Task: estimate the DLPNO-CCSD(T)/CBS//B3LYP-D4 plus ωB97M-V/SMD solvation result for the aqueous reaction with reactants Si(NH2)3(NHSiH3) and H2O and products SiH3(NH2) and Si(OH)(NH2)3 (pure water as a continuum only, non-dissociated solutes at 1 mol/L) (remark: checked against only a few measurements).
Answer: Gibbs energy of reaction at 25 °C -38.2 kJ/mol

Task: estimate the r2SCAN-D4/SMD//B3LYP-D4 result for the aqueous reaction H2O2 + SiH(OH)(SiH3)(OSiH3) → H2O + Si(OH)2(SiH3)(OSiH3) (undissociated molecules at 1 mol/L in pure water, no explicit solvent) (remark: checked against only a few measurements).
Answer: Gibbs energy of reaction at 25 °C -446.5 kJ/mol